compound	case	functional	remark	result
S-substituted polar orthorhombic Hf0.5Zr0.5O2 (Pca2_1) with S on 1.56% of the anion sites	stress-free, one quasi-random Hf16Zr16O63S cell, single domain, axis 1 the long one and 3 along the polarization as counted from fluorite	r2SCAN	not checked against measurements	piezoelectric strain coefficient d33 -2.1 pm/V; piezoelectric strain coefficient d31 -3.6 pm/V; piezoelectric strain coefficient d32 -2.4 pm/V; piezoelectric strain coefficient d15 -3.5 pm/V; piezoelectric strain coefficient d24 8.1 pm/V; d33,f of a substrate-clamped film along the c axis -3.87 pm/V
Na and Sc co-doped wurtzite ZnO (8.33% and 8.33% of cation sites, respectively)	stress-free, one quasi-random Zn40Na4Sc4O48 cell, single domain	LDA	the same calculation in r2SCAN+rVV10 missed its lab check	piezoelectric strain coefficient d33 18.3 pm/V; piezoelectric strain coefficient d31 -8.2 pm/V; piezoelectric strain coefficient d15 -13.0 pm/V; d33,f of a substrate-clamped film along the c axis 8.08 pm/V
Pca2₁ HfO2 with Y on 3.12% and P on 3.12% of the cation sites	stress-free, one quasi-random Hf30YPO64 cell, single domain, axis 1 the long one and 3 along the polarization as counted from fluorite	r2SCAN	not checked against measurements	piezoelectric strain coefficient d33 -1.0 pm/V; piezoelectric strain coefficient d31 -4.9 pm/V; piezoelectric strain coefficient d32 -2.0 pm/V; piezoelectric strain coefficient d15 -3.5 pm/V; piezoelectric strain coefficient d24 6.9 pm/V; d33,f of a substrate-clamped film along the c axis -3.10 pm/V
wurtzite GaN with Sr on 25% of the cation sites and Ti on 25% of the cation sites	stress-free, one quasi-random Ga24Sr12Ti12N48 cell, single domain	r2SCAN	the same calculation in r2SCAN+rVV10 missed its lab check	piezoelectric strain coefficient d33 9.1 pm/V; piezoelectric strain coefficient d31 -3.7 pm/V; piezoelectric strain coefficient d15 -4.2 pm/V; d33,f of a substrate-clamped film along the c axis 5.52 pm/V
Pca2₁ Hf0.5Zr0.5O2 with La on 9.38% and V on 9.38% of the cation sites	stress-free, one quasi-random Hf13Zr13La3V3O64 cell, single domain, axis 1 the long one and 3 along the polarization as counted from fluorite	LDA	not checked against measurements; uncertain, as one strain is very soft; functionals disagree widely	piezoelectric strain coefficient d33 0.3 pm/V
polar orthorhombic (Pca21) Hf0.5Zr0.5O2 with La on 6.25% of the cation sites, Y on 6.25% of the cation sites and compensating vacancies on 3.12% of the O sites	stress-free, one quasi-random Hf14Zr14La2Y2O62 cell, single domain, axis 1 the long one and 3 along the polarization as counted from fluorite	HSE06	not checked against measurements	piezoelectric strain coefficient d33 -0.9 pm/V; piezoelectric strain coefficient d31 -1.4 pm/V; piezoelectric strain coefficient d32 -1.7 pm/V; piezoelectric strain coefficient d15 1.1 pm/V; piezoelectric strain coefficient d24 8.2 pm/V; d33,f of a substrate-clamped film along the c axis -1.85 pm/V
polar o-Hf0.25Zr0.75O2 with 6.25% of the cations replaced by Gd and 1.56% of the O sites left vacant as compensation	stress-free, one quasi-random Zr23Hf7Gd2O63 cell, single domain, axis 1 the long one and 3 along the polarization as counted from fluorite	r2SCAN+rVV10	not checked against measurements	piezoelectric strain coefficient d33 -2.8 pm/V; piezoelectric strain coefficient d31 -1.7 pm/V; piezoelectric strain coefficient d32 -3.2 pm/V; piezoelectric strain coefficient d15 -2.5 pm/V; piezoelectric strain coefficient d24 7.9 pm/V; d33,f of a substrate-clamped film along the c axis -4.38 pm/V
Na and Al co-doped wurtzite ZnO (25% and 25% of cation sites, respectively)	stress-free, one quasi-random Zn24Na12Al12O48 cell, single domain	r2SCAN+rVV10	this method missed its lab check	piezoelectric strain coefficient d33 16.7 pm/V; piezoelectric strain coefficient d31 -7.4 pm/V; piezoelectric strain coefficient d15 -11.4 pm/V; d33,f of a substrate-clamped film along the c axis 8.58 pm/V
Pca2₁ HfO2 with Sc on 6.25% and P on 6.25% of the cation sites	stress-free, one quasi-random Hf28Sc2P2O64 cell, single domain, axis 1 the long one and 3 along the polarization as counted from fluorite	r2SCAN	not checked against measurements; uncertain, as one strain is very soft	piezoelectric strain coefficient d33 -1.6 pm/V; piezoelectric strain coefficient d31 -5.8 pm/V; piezoelectric strain coefficient d32 -2.8 pm/V; piezoelectric strain coefficient d15 -12.0 pm/V; piezoelectric strain coefficient d24 8.7 pm/V
w-AlN:Fe with Fe at 8.33% of cation sites	stress-free, one quasi-random Al44Fe4N48 cell, single domain	PBEsol	the same calculation in r2SCAN+rVV10 missed its lab check; the gap is narrow, which makes responses unsure	piezoelectric strain coefficient d33 6.2 pm/V; piezoelectric strain coefficient d31 -2.6 pm/V; piezoelectric strain coefficient d15 -3.0 pm/V; d33,f of a substrate-clamped film along the c axis 4.44 pm/V
Pca2₁ HfO2 with Ca on 3.12% and Mo on 3.12% of the cation sites	stress-free, one quasi-random Hf30CaMoO64 cell, single domain, axis 1 the long one and 3 along the polarization as counted from fluorite	LDA	not checked against measurements	piezoelectric strain coefficient d33 -2.5 pm/V; piezoelectric strain coefficient d31 -2.3 pm/V; piezoelectric strain coefficient d32 -1.8 pm/V; piezoelectric strain coefficient d15 -1.8 pm/V; piezoelectric strain coefficient d24 8.0 pm/V; d33,f of a substrate-clamped film along the c axis -3.84 pm/V
polar o-phase HfO2 (Pca2_1) doped with Ca on 3.12% of cation sites, with 1.56% of the O sites vacant for charge compensation and a further 3.12% vacant uncompensated	stress-free, one quasi-random Hf31CaO61 cell, single domain, axis 1 the long one and 3 along the polarization as counted from fluorite	HSE06	not checked against measurements	piezoelectric strain coefficient d33 -2.0 pm/V; piezoelectric strain coefficient d31 -3.1 pm/V; piezoelectric strain coefficient d32 -1.5 pm/V; piezoelectric strain coefficient d15 -3.3 pm/V; piezoelectric strain coefficient d24 5.3 pm/V; d33,f of a substrate-clamped film along the c axis -3.36 pm/V
polar orthorhombic (Pca21) ZrO2 with V on 6.25% of the cation sites and N on 3.12% of the anion sites	stress-free, one quasi-random Zr30V2O62N2 cell, single domain, axis 1 the long one and 3 along the polarization as counted from fluorite	r2SCAN+rVV10	not checked against measurements; functionals disagree widely	piezoelectric strain coefficient d33 -2.2 pm/V; d33,f of a substrate-clamped film along the c axis -4.85 pm/V
wurtzite ZnS with Cd on 41.7% of the cation sites	stress-free, one quasi-random Zn28Cd20S48 cell, single domain	HSE06	not checked against measurements	piezoelectric strain coefficient d33 3.8 pm/V; piezoelectric strain coefficient d31 -2.2 pm/V; piezoelectric strain coefficient d15 -5.8 pm/V; d33,f of a substrate-clamped film along the c axis 2.26 pm/V
S-substituted polar orthorhombic HfO2 (Pca2_1) with S on 6.25% of the anion sites	stress-free, Hf32O60S4 cell, single domain, axis 1 the long one and 3 along the polarization as counted from fluorite	r2SCAN+rVV10	not checked against measurements	piezoelectric strain coefficient d33 -3.9 pm/V; piezoelectric strain coefficient d31 -0.1 pm/V; piezoelectric strain coefficient d32 -3.8 pm/V; piezoelectric strain coefficient d15 -3.0 pm/V; piezoelectric strain coefficient d24 8.0 pm/V; d33,f of a substrate-clamped film along the c axis -5.35 pm/V
polar orthorhombic (Pca21) ZrO2 with N on 3.12% of the anion sites and Cl on 3.12% of the anion sites	stress-free, Zr32O60N2Cl2 cell, single domain, axis 1 the long one and 3 along the polarization as counted from fluorite	r2SCAN+rVV10	not checked against measurements	piezoelectric strain coefficient d33 -2.4 pm/V; piezoelectric strain coefficient d31 -2.7 pm/V; piezoelectric strain coefficient d32 -3.5 pm/V; piezoelectric strain coefficient d15 -3.6 pm/V; piezoelectric strain coefficient d24 7.8 pm/V; d33,f of a substrate-clamped film along the c axis -4.38 pm/V
Pca2₁ HfO2 with La on 6.25% and V on 6.25% of the cation sites	stress-free, one quasi-random Hf28La2V2O64 cell, single domain, axis 1 the long one and 3 along the polarization as counted from fluorite	LDA	not checked against measurements; uncertain, as one strain is very soft; functionals disagree widely	piezoelectric strain coefficient d33 -4.2 pm/V
polar orthorhombic (Pca21) Hf0.75Zr0.25O2 with Sc on 12.5% of the cation sites and compensating vacancies on 3.12% of the O sites	stress-free, one quasi-random Hf21Zr7Sc4O62 cell, single domain, axis 1 the long one and 3 along the polarization as counted from fluorite	PBEsol	not checked against measurements; functionals disagree widely	piezoelectric strain coefficient d33 -0.9 pm/V; d33,f of a substrate-clamped film along the c axis -1.45 pm/V
polar orthorhombic (Pca21) HfO2 with La on 12.5% of the cation sites, Si on 6.25% of the cation sites and compensating vacancies on 3.12% of the O sites	stress-free, one quasi-random Hf26La4Si2O62 cell, single domain, axis 1 the long one and 3 along the polarization as counted from fluorite	r2SCAN	not checked against measurements	piezoelectric strain coefficient d33 -1.5 pm/V; piezoelectric strain coefficient d31 -3.3 pm/V; piezoelectric strain coefficient d32 0.6 pm/V; piezoelectric strain coefficient d15 9.8 pm/V; piezoelectric strain coefficient d24 34.4 pm/V; d33,f of a substrate-clamped film along the c axis -2.18 pm/V
polar orthorhombic (Pca21) Hf0.5Zr0.5O2 with Pr on 12.5% of the cation sites and compensating vacancies on 3.12% of the O sites	stress-free, one quasi-random Hf14Zr14Pr4O62 cell, single domain, axis 1 the long one and 3 along the polarization as counted from fluorite	r2SCAN	not checked against measurements	piezoelectric strain coefficient d33 -1.3 pm/V; piezoelectric strain coefficient d31 -0.8 pm/V; piezoelectric strain coefficient d32 -2.6 pm/V; piezoelectric strain coefficient d15 0.9 pm/V; piezoelectric strain coefficient d24 9.2 pm/V; d33,f of a substrate-clamped film along the c axis -2.48 pm/V
wurtzite ZnO with Ce on 2.08% of the cation sites and compensating vacancies on 2.08% of the cation sites	stress-free, one quasi-random Zn46CeO48 cell, single domain	r2SCAN	the same calculation in r2SCAN+rVV10 missed its lab check	piezoelectric strain coefficient d33 11.5 pm/V; piezoelectric strain coefficient d31 -5.5 pm/V; piezoelectric strain coefficient d15 -11.0 pm/V; d33,f of a substrate-clamped film along the c axis 6.23 pm/V
polar orthorhombic (Pca21) ZrO2 with Sc on 6.25% of the cation sites and Cl on 3.12% of the anion sites	stress-free, one quasi-random Zr30Sc2O62Cl2 cell, single domain, axis 1 the long one and 3 along the polarization as counted from fluorite	PBEsol	not checked against measurements	piezoelectric strain coefficient d33 -3.3 pm/V; piezoelectric strain coefficient d31 -2.8 pm/V; piezoelectric strain coefficient d32 -3.2 pm/V; piezoelectric strain coefficient d15 -3.9 pm/V; piezoelectric strain coefficient d24 9.1 pm/V; d33,f of a substrate-clamped film along the c axis -5.23 pm/V
wurtzite Zn0.67Mg0.33O with Na on 8.33% of the cation sites and compensating vacancies on 4.17% of the O sites	stress-free, one quasi-random Zn28Mg16Na4O46 cell, single domain	HSE06	the same calculation in r2SCAN+rVV10 missed its lab check	piezoelectric strain coefficient d33 14.4 pm/V; piezoelectric strain coefficient d31 -6.1 pm/V; piezoelectric strain coefficient d15 -10.4 pm/V; d33,f of a substrate-clamped film along the c axis 8.17 pm/V
layer-doped Pca21 HfO2 (La cation fraction 6.25%, adjacent cation planes parallel to the ab plane filled in succession, charge compensated by vacancies on 1.56% of the O sublattice)	stress-free, Hf30La2O63 cell, single domain, axis 1 the long one and 3 along the polarization as counted from fluorite	r2SCAN	not checked against measurements	piezoelectric strain coefficient d33 -2.1 pm/V; piezoelectric strain coefficient d31 -4.1 pm/V; piezoelectric strain coefficient d32 -1.9 pm/V; piezoelectric strain coefficient d15 -3.8 pm/V; piezoelectric strain coefficient d24 7.1 pm/V; d33,f of a substrate-clamped film along the c axis -3.81 pm/V
cation–anion codoped Pca2₁ Hf0.5Zr0.5O2 (Gd on 12.5% of cation sites, F on 6.25% of anion sites)	stress-free, one quasi-random Hf14Zr14Gd4O60F4 cell, single domain, axis 1 the long one and 3 along the polarization as counted from fluorite	r2SCAN	not checked against measurements	piezoelectric strain coefficient d33 -1.9 pm/V; piezoelectric strain coefficient d31 -2.9 pm/V; piezoelectric strain coefficient d32 -2.0 pm/V; piezoelectric strain coefficient d15 -2.8 pm/V; piezoelectric strain coefficient d24 7.7 pm/V; d33,f of a substrate-clamped film along the c axis -3.52 pm/V
Sr and Ge co-doped wurtzite AlN (25% and 25% of cation sites, respectively)	stress-free, one quasi-random Al24Sr12Ge12N48 cell, single domain	r2SCAN	the same calculation in r2SCAN+rVV10 missed its lab check	piezoelectric strain coefficient d33 3.8 pm/V; piezoelectric strain coefficient d31 -1.9 pm/V; piezoelectric strain coefficient d15 -3.2 pm/V; d33,f of a substrate-clamped film along the c axis 2.52 pm/V
polar o-Hf0.75Zr0.25O2 with 6.25% of the cations replaced by Ba and 3.12% of the O sites left vacant as compensation	stress-free, one quasi-random Hf23Zr7Ba2O62 cell, single domain, axis 1 the long one and 3 along the polarization as counted from fluorite	LDA	not checked against measurements	piezoelectric strain coefficient d33 -3.6 pm/V; piezoelectric strain coefficient d31 -0.6 pm/V; piezoelectric strain coefficient d32 -4.0 pm/V; piezoelectric strain coefficient d15 -2.3 pm/V; piezoelectric strain coefficient d24 5.8 pm/V; d33,f of a substrate-clamped film along the c axis -5.09 pm/V
polar orthorhombic (Pca21) ZrO2 with N on 1.56% of the anion sites and H on 1.56% of the anion sites	stress-free, Zr32O62NH cell, single domain, axis 1 the long one and 3 along the polarization as counted from fluorite	HSE06	not checked against measurements	piezoelectric strain coefficient d33 -1.1 pm/V; piezoelectric strain coefficient d31 -3.9 pm/V; piezoelectric strain coefficient d32 -2.6 pm/V; piezoelectric strain coefficient d15 -3.6 pm/V; piezoelectric strain coefficient d24 6.9 pm/V; d33,f of a substrate-clamped film along the c axis -3.00 pm/V